## adsorbed layer of 1,3-C6H8 on Ru(10-11), 1.59 nm² cell, chd: 1,3-cyclohexadiene
RPBE//rev-vdW-DF2 results
remark: not checked against measurements; at best metastable in rev-vdW-DF2
average E_ads at 0.6 adsorbates/nm², negative for exothermic adsorption: -0.95 eV
average E_ads at 2.5 adsorbates/nm², negative for exothermic adsorption: -0.95 eV

## adsorbed layer of CH3 on Al-terminated Al3Ta(110), lateral cell area: 1.4 nm²
optB88-vdW//rev-vdW-DF2 results
remark: not checked against measurements; the surface itself rearranges; may be far too high, as forms that rebuild the surface were set aside
average E_ads at 12.9 adsorbates/nm², negative for exothermic adsorption: -1.45 eV

## NO/Mo(321), lateral cell area: 1.11 nm²
rev-vdW-DF2 results
average E_ads at 5.4 adsorbates/nm², negative for exothermic adsorption: -3.71 eV
average E_ads at 9.0 adsorbates/nm², negative for exothermic adsorption: -3.53 eV
average E_ads at 10.8 adsorbates/nm², negative for exothermic adsorption: -3.51 eV
average E_ads at 16.2 adsorbates/nm², negative for exothermic adsorption: -2.69 eV

## NO* on Co/Si-terminated CoSi2(110), lateral cell area: 1.21 nm²
RPBE//rev-vdW-DF2 results
remark: not checked against measurements
average E_ads at 0.8 adsorbates/nm², negative for exothermic adsorption: -1.78 eV
average E_ads at 3.3 adsorbates/nm², negative for exothermic adsorption: -1.78 eV
average E_ads at 4.9 adsorbates/nm², negative for exothermic adsorption: -1.67 eV
average E_ads at 6.6 adsorbates/nm², negative for exothermic adsorption: -1.65 eV
average E_ads at 8.2 adsorbates/nm², negative for exothermic adsorption: -1.59 eV
average E_ads at 9.9 adsorbates/nm², negative for exothermic adsorption: -1.52 eV

## PF3/Ni(111), lateral cell area: 0.85 nm²
optB88-vdW//rev-vdW-DF2 results
remark: not checked against measurements
average E_ads at 1.2 adsorbates/nm², negative for exothermic adsorption: -1.43 eV
average E_ads at 2.4 adsorbates/nm², negative for exothermic adsorption: -1.45 eV
average E_ads at 3.5 adsorbates/nm², negative for exothermic adsorption: -1.48 eV
average E_ads at 4.7 adsorbates/nm², negative for exothermic adsorption: -1.51 eV
average E_ads at 5.9 adsorbates/nm², negative for exothermic adsorption: -1.04 eV

## NO adlayer/MoSi2(10-11) (hexagonal phase, Si-terminated), lateral cell area: 1.07 nm²
rev-vdW-DF2 results
remark: not checked against measurements
average E_ads at 1.9 adsorbates/nm², negative for exothermic adsorption: -2.46 eV
average E_ads at 2.8 adsorbates/nm², negative for exothermic adsorption: -2.40 eV

## adsorbate layer of NO on Si-terminated C54-type TiSi2(111), lateral cell area: 1.36 nm²
r²SCAN+rVV10//rev-vdW-DF2 results
remark: not checked against measurements; the surface itself rearranges; the program warned about an electronic state
average E_ads at 13.2 adsorbates/nm², negative for exothermic adsorption: -1.95 eV

## adsorbed layer of 1,3-C6H8 on Rh(211), 1.78 nm² cell, chd: 1,3-cyclohexadiene
optB88-vdW//rev-vdW-DF2 results
remark: not checked against measurements
average E_ads at 0.6 adsorbates/nm², negative for exothermic adsorption: -2.86 eV
average E_ads at 1.1 adsorbates/nm², negative for exothermic adsorption: -2.86 eV
average E_ads at 1.7 adsorbates/nm², negative for exothermic adsorption: -2.81 eV
average E_ads at 2.2 adsorbates/nm², negative for exothermic adsorption: -2.79 eV
average E_ads at 3.4 adsorbates/nm², negative for exothermic adsorption: -1.85 eV

## NO* on Ni/Si-terminated NiSi(111), lateral cell area: 1.16 nm²
optB88-vdW//rev-vdW-DF2 results
remark: not checked against measurements; the surface itself rearranges
average E_ads at 3.5 adsorbates/nm², negative for exothermic adsorption: -2.84 eV
average E_ads at 4.3 adsorbates/nm², negative for exothermic adsorption: -2.79 eV
average E_ads at 5.2 adsorbates/nm², negative for exothermic adsorption: -2.59 eV
average E_ads at 6.9 adsorbates/nm², negative for exothermic adsorption: -2.32 eV
average E_ads at 8.6 adsorbates/nm², negative for exothermic adsorption: -2.05 eV

## adsorbed layer of CH3 on Al-terminated RuAl(100), lateral cell area: 1.07 nm²
optB88-vdW//rev-vdW-DF2 results
remark: not checked against measurements; at best metastable in rev-vdW-DF2; a forced packing, past saturation
average E_ads at 13.0 adsorbates/nm², negative for exothermic adsorption: -1.08 eV

## adsorbed layer of CO on Al-terminated Al3Ti(110), lateral cell area: 1.4 nm²
r²SCAN+rVV10//rev-vdW-DF2 results
remark: not checked against measurements; the surface itself rearranges; at best metastable in rev-vdW-DF2; a forced packing, past saturation
average E_ads at 15.0 adsorbates/nm², negative for exothermic adsorption: -0.69 eV

## CH3* on Al/Co-terminated CoAl(110), lateral cell area: 0.91 nm²
RPBE//rev-vdW-DF2 results
remark: not checked against measurements
average E_ads at 9.9 adsorbates/nm², negative for exothermic adsorption: -1.05 eV
average E_ads at 11.0 adsorbates/nm², negative for exothermic adsorption: -0.85 eV

## AlCl/W(110), lateral cell area: 1.14 nm²
rev-vdW-DF2 results
remark: not checked against measurements
average E_ads at 0.9 adsorbates/nm², negative for exothermic adsorption: -2.82 eV
average E_ads at 7.0 adsorbates/nm², negative for exothermic adsorption: -3.07 eV
average E_ads at 8.8 adsorbates/nm², negative for exothermic adsorption: -3.06 eV
average E_ads at 10.5 adsorbates/nm², negative for exothermic adsorption: -2.99 eV
average E_ads at 12.3 adsorbates/nm², negative for exothermic adsorption: -2.56 eV

## an adlayer of AlF on Ir(111), 1.03 nm² cell
r²SCAN+rVV10//rev-vdW-DF2 results
remark: not checked against measurements
average E_ads at 1.0 adsorbates/nm², negative for exothermic adsorption: -4.01 eV
average E_ads at 3.9 adsorbates/nm², negative for exothermic adsorption: -4.39 eV
average E_ads at 7.8 adsorbates/nm², negative for exothermic adsorption: -4.35 eV
average E_ads at 11.6 adsorbates/nm², negative for exothermic adsorption: -4.16 eV
average E_ads at 12.6 adsorbates/nm², negative for exothermic adsorption: -4.04 eV
average E_ads at 13.6 adsorbates/nm², negative for exothermic adsorption: -3.95 eV

## layer of adsorbed NO on Si-terminated TiSi(210) (lattice parameters b < c < a), lateral cell area: 0.97 nm²
RPBE//rev-vdW-DF2 results
remark: not checked against measurements; the surface itself rearranges; at best metastable in rev-vdW-DF2; lies above a mixture of thinner and denser layers in rev-vdW-DF2
average E_ads at 8.2 adsorbates/nm², negative for exothermic adsorption: -1.52 eV
average E_ads at 10.3 adsorbates/nm², negative for exothermic adsorption: -1.31 eV

## NH3* on Al/Sc-terminated Al3Sc(111), lateral cell area: 1.16 nm²
rev-vdW-DF2 results
remark: not checked against measurements
average E_ads at 0.9 adsorbates/nm², negative for exothermic adsorption: -1.03 eV
average E_ads at 3.4 adsorbates/nm², negative for exothermic adsorption: -0.90 eV
average E_ads at 4.3 adsorbates/nm², negative for exothermic adsorption: -0.74 eV
average E_ads at 5.2 adsorbates/nm², negative for exothermic adsorption: -0.62 eV

## an adlayer of AlCl on Cu(111), 0.9 nm² cell
RPBE//rev-vdW-DF2 results
remark: not checked against measurements
average E_ads at 1.1 adsorbates/nm², negative for exothermic adsorption: -1.77 eV
average E_ads at 6.7 adsorbates/nm², negative for exothermic adsorption: -1.73 eV
average E_ads at 10.0 adsorbates/nm², negative for exothermic adsorption: -1.50 eV

## an adlayer of CO on Si-terminated MnP-type RhSi(011) (axes b < a < c), 1.58 nm² cell
r²SCAN+rVV10//rev-vdW-DF2 results
remark: not checked against measurements; lies above a mixture of thinner and denser layers in rev-vdW-DF2
average E_ads at 7.6 adsorbates/nm², negative for exothermic adsorption: -1.13 eV

## C2H4 adlayer on the Si-terminated IrSi(011) surface (axes b < a < c), lateral cell area: 1.57 nm²
r²SCAN+rVV10//rev-vdW-DF2 results
remark: not checked against measurements; lies above a mixture of thinner and denser layers in rev-vdW-DF2
average E_ads at 1.9 adsorbates/nm², negative for exothermic adsorption: -1.47 eV
average E_ads at 2.5 adsorbates/nm², negative for exothermic adsorption: -1.49 eV
average E_ads at 3.8 adsorbates/nm², negative for exothermic adsorption: -1.51 eV

## CH3/Pt(111), lateral cell area: 1.29 nm²
r²SCAN+rVV10//rev-vdW-DF2 results
average E_ads at 0.8 adsorbates/nm², negative for exothermic adsorption: -2.25 eV
average E_ads at 3.1 adsorbates/nm², negative for exothermic adsorption: -2.22 eV
average E_ads at 4.7 adsorbates/nm², negative for exothermic adsorption: -2.20 eV
average E_ads at 6.2 adsorbates/nm², negative for exothermic adsorption: -2.17 eV
average E_ads at 7.8 adsorbates/nm², negative for exothermic adsorption: -2.08 eV
average E_ads at 9.3 adsorbates/nm², negative for exothermic adsorption: -1.94 eV

## atomic zinc adsorbed as a layer on Co(0001), lateral cell area: 0.85 nm²
RPBE//rev-vdW-DF2 results
remark: not checked against measurements; lies above a mixture of thinner and denser layers in rev-vdW-DF2
average E_ads at 4.7 adsorbates/nm², negative for exothermic adsorption: -0.99 eV
average E_ads at 7.1 adsorbates/nm², negative for exothermic adsorption: -1.04 eV
average E_ads at 9.4 adsorbates/nm², negative for exothermic adsorption: -1.04 eV

## an adlayer of NH3 on Al-terminated γ-TiAl(110), 1.37 nm² cell
RPBE//rev-vdW-DF2 results
remark: not checked against measurements; the program warned about an electronic state
average E_ads at 6.6 adsorbates/nm², negative for exothermic adsorption: -0.07 eV

## NH3(ads) on θ-phase CuAl2(001), Al termination, lateral cell area: 1.46 nm²
r²SCAN+rVV10//rev-vdW-DF2 results
remark: not checked against measurements; at best metastable in rev-vdW-DF2; the program warned about an electronic state
average E_ads at 6.8 adsorbates/nm², negative for exothermic adsorption: -0.57 eV